Calculated properties

Formula & Space group & System & Theory & Remark & Surface energy [J/m²] \\
\hline
In3SiS4 (321) & I-43m, no. 217 & - & DFT-r2SCAN & perhaps lowered by a distortion & 0.01 \\
SrPt2Si & R-3m & (01-15) surface & DFT-r2SCAN & - & 1.06 \\